First-principles data

## Li3NaF4 (Pm-3m, no. 221)
r2SCAN+rVV10 results
maximum zone-centre phonon frequency ω_max of the modelled cell: 501.4 cm-1
mixing energy relative to LiF and NaF in the Fm-3m structure: 75.09 meV/atom

## AlScN2 (P4/mmm, no. 123)
DFT-LDA results
maximum zone-centre phonon frequency ω_max of the modelled cell: 647.2 cm-1
mixing energy relative to ScN and AlN in the Fm-3m structure: 195.4 meV/atom

## Si2SnGe (P-4m2, no. 115)
BLYP results
maximum zone-centre phonon frequency ω_max of the modelled cell: 358.0 cm-1
mixing energy relative to SiGe and SiSn in the F-43m structure: 35.55 meV/atom

## NaPO2 (Imm2)
DFT (PBEsol) results
maximum zone-centre phonon frequency ω_max of the modelled cell: 1091 cm-1

## BaSr2Zr2SnO9 (Cmmm)
DFT (PBE) results
maximum zone-centre phonon frequency ω_max of the modelled cell: 777.0 cm-1

## ferroelectric LiTaO3 (R3c)
r2SCAN meta-GGA results
maximum zone-centre phonon frequency ω_max of the modelled cell: 917.3 cm-1

## HfSi3O8 (Immm)
DFT (PBEsol) results
maximum zone-centre phonon frequency ω_max of the modelled cell: 935.6 cm-1

## CdZn3S4 (P-43m, no. 215)
Stillinger-Weber (force field) results
maximum zone-centre phonon frequency ω_max of the modelled cell: 464.4 cm-1

## Al4Tl4P4SbAs3 (P3m1, no. 156)
PET-MAD-S 1.6 (machine-learned potential) results
maximum zone-centre phonon frequency ω_max of the modelled cell: 358.7 cm-1
mixing energy relative to TlAlPAs and TlAlPSb in the P3m1 structure: 5.939 meV/atom

## Ga2AgCuSe4 (I-4, no. 82)
DFT (PBEsol) results
maximum zone-centre phonon frequency ω_max of the modelled cell: 245.8 cm-1
mixing energy relative to AgGaSe2 and CuGaSe2 in the I-42d structure: 8.109 meV/atom

## TiO2 (P42/nmc, no. 137)
DFT (PBE) results
maximum zone-centre phonon frequency ω_max of the modelled cell: 740.8 cm-1

## In6AuCuNi4 (Immm, no. 71)
DFT-LDA results
maximum zone-centre phonon frequency ω_max of the modelled cell: 246.3 cm-1
mixing energy relative to Ni2AuIn3 and Ni2CuIn3 in the Cmmm structure: 7.944 meV/atom

## Sn5GeN8 (Pm, no. 6)
PET-MAD-S 1.6+D3(BJ) (machine-learned potential) results
maximum zone-centre phonon frequency ω_max of the modelled cell: 824.8 cm-1

## Al2AsP (P-4m2)
GFN1-xTB (tight binding) results
maximum zone-centre phonon frequency ω_max of the modelled cell: 389.3 cm-1
mixing energy relative to AlP and AlAs in the F-43m structure: -28.21 meV/atom

## Si-I
Tersoff (force field) results
maximum zone-centre phonon frequency ω_max of the modelled cell: 536.0 cm-1

## In2AsP (P-4m2, no. 115)
DFT (PBE) results
maximum zone-centre phonon frequency ω_max of the modelled cell: 291.5 cm-1
mixing energy relative to InAs and InP in the F-43m structure: 7.424 meV/atom

## Al4TeSeO2, sheet
DFT (PBEsol) results
maximum zone-centre phonon frequency ω_max of the modelled cell: 595.4 cm-1

## BiScO2Se (Cmcm, no. 63)
DFT (PBE) results
maximum zone-centre phonon frequency ω_max of the modelled cell: 603.7 cm-1

## Pb2SrBaO6 (Imm2, no. 44)
DFT (PBEsol) results
maximum zone-centre phonon frequency ω_max of the modelled cell: 593.0 cm-1

## SnSiC2 (Imm2, no. 44)
PET-MAD-S 1.6 (machine-learned potential) results
maximum zone-centre phonon frequency ω_max of the modelled cell: 819.4 cm-1

## WAg3 (Fm-3m, no. 225)
SevenNet-0 (machine-learned potential) results
maximum zone-centre phonon frequency ω_max of the modelled cell: 168.1 cm-1

## Al4PSbAs2 (Pm, no. 6)
GFN1-xTB (tight binding) results
maximum zone-centre phonon frequency ω_max of the modelled cell: 413.4 cm-1

## ReAgO4 scheelite
MACE-MPA-0 (machine-learned potential) results
maximum zone-centre phonon frequency ω_max of the modelled cell: 927.9 cm-1

## M'-type TaLuO4
DFT (PBEsol) results
maximum zone-centre phonon frequency ω_max of the modelled cell: 805.4 cm-1